Computed values

crystal & space group & case & theory & remark & result \\
\hline
Ta2Co7 & C2/m, No. 12 & - & r²SCAN+rVV10 & doubtful: it includes the strain energy of another functional's geometry & formation energy -0.1 eV per atom \\
SiGeS4 & C2, No. 5 & - & PBEsol+D3 & doubtful: it includes the strain energy of another functional's geometry & energy relative to the I-4 order 3.814 meV/atom \\
CaTa2O6 & C2/m & - & vdW-DF-C09 & doubtful & hole mass (harmonic mean over directions) 1.425 m_e \\
CsKNa2Cd4P4 & I4mm, No. 107 & fixed CsKNa2Mg4P4 cell & WC & - & theoretical band gap 0.3 eV \\
Ni4IrPdGe2 & P-4m2 & - & HSE & - & formation energy -0.2 eV per atom \\
Nb3Ta2W3 & Immm, No. 71 & - & PET-MAD-S 1.6 (machine-learned potential) & - & shear modulus (Hill average) 50.40 GPa; Young's modulus (Hill average) 136.3 GPa; Poisson's ratio (Hill average) 0.353; longitudinal speed of sound in a polycrystal 3.932 km/s; transverse speed of sound in a polycrystal 1.876 km/s; elastic Debye temperature 243.0 K \\
Li7Pt2 & P-31m & - & LDA & - & bulk modulus 48 GPa \\
Cu2GeO3 & Imm2, No. 44 & - & MACE-MPA-0 (machine-learned potential) & - & formation energy -1.0 eV per atom \\